BSiAsN4 (R3) | PBEsol | atomic volume 13.1 Å³/atom
tetragonal CrCu$_2$ZnN (#123) | MACE-MPA-0 (machine-learned potential) | atomic volume 11.7 Å³/atom